With r2SCAN ΔSCF on r2SCAN+rVV10 geometries, we obtain for an N atom (in C8H24N4Ta; bonded to 2 C and Ta; N-C 1.44 Å, N-Ta 2.07 Å) of reacted Ta(NMe2)5 (split into C8H24N4Ta (on Ru) and C2H6N (on Ru)) on pristine Ru(0001) (coverage 0.99 × 10¹⁴ cm⁻²) (remark: not checked against measurements; other products may be lower) an initial-state part of the N 1s shift (relative to N bonded to 2 C and Ta in gaseous Ta(NMe2)5, the mean over its unlike such atoms, after adding the adsorbate-free surface's work function) of 1.77 eV.